Simulation summary

Sc2HfN3(001) (I4/mmm) | r²SCAN (remark: on (001), N next to Sc, H to N) | dissociative chemisorption energy of NH3 with fragments on neighbouring sites at the r²SCAN level: -0.17 eV
In6Al7(0001) (R-3m) | r²SCAN (remark: on the first side of (0001), next to Al) | dissociative chemisorption energy of NH3 with fragments on neighbouring sites at the r²SCAN level: 0.01 eV
Ba2Nb5O9(001) (P4/mmm) | r²SCAN (remark: on the BaO side of (001), N next to Ba, H to O) | dissociative chemisorption energy of NH3 with fragments on neighbouring sites at the r²SCAN level: -0.22 eV
Zr3Mn4Ge4 (Immm), (121) surface | r²SCAN (remark: on (121), next to Mn and Zr) | dissociative chemisorption energy of NH3 with fragments on neighbouring sites at the r²SCAN level: -2.48 eV
C15 HfNi2 (Fd-3m), (311) surface | r²SCAN (remark: on (311), next to Hf and Ni) | dissociative chemisorption energy of NH3 with fragments on neighbouring sites at the r²SCAN level: -2.22 eV
NbMnP(210) (Pnma) | r²SCAN (remark: on (210), next to Mn and Nb) | dissociative chemisorption energy of NH3 with fragments on neighbouring sites at the r²SCAN level: -1.68 eV
TiNbN2(110) (P4/mmm) | r²SCAN (remark: on (110), N next to Nb, H to N) | dissociative chemisorption energy of NH3 with fragments on neighbouring sites at the r²SCAN level: -0.14 eV
HfNb3C4(01-18) (R-3m) | r²SCAN (remark: on (01−18), N next to Hf, H to C) | dissociative chemisorption energy of NH3 with fragments on neighbouring sites at the r²SCAN level: -0.41 eV